Formula, System, Functional, Remark, "q (E_VBM ≤ E_F ≤ E_CBM, Si0.5Ge0.5) [e]"
a Ge dangling bond (backed by two Si and one Ge) near the interface of SiO2 on relaxed Si0.5Ge0.5(001), 0.5 Å into the Si0.5Ge0.5 from interface 2, TASK, one site in one model; shallow levels aren't counted, -1
"Si dangling-bond defect (one Ge, one O and one Si neighbor) after F addition near the boundary between HfO2/SiO2 and Si0.5Ge0.5(001) strained to the Si lattice parameter", "0.6 Å beneath interface 1 in Si0.5Ge0.5, upper (001) Si0.5Ge0.5–SiO2 interface", HSE06, one site in one model; shallow levels aren't counted; a lower structure may be missing, 0.00